Simulation summary

Formula	Symmetry	Case	Functional	Au quadrupole splitting [mm/s]	Vzz(Au) [×10²¹ V/m²]	Gold electric field gradient (EFG) asymmetry parameter
Zr2Pd9Au	No. 123	197Au Mössbauer spectrum	r2SCAN	0.44	4.11	0.00
VPd4Au	No. 47	197Au Mössbauer spectrum	r2SCAN	-0.23	-2.07	0.62